Within PBEsol, Sr2Cu3S3O2 (Imm2) is found to have a density of states within about 0.4 eV of the Fermi level of 0.471 states/eV per atom.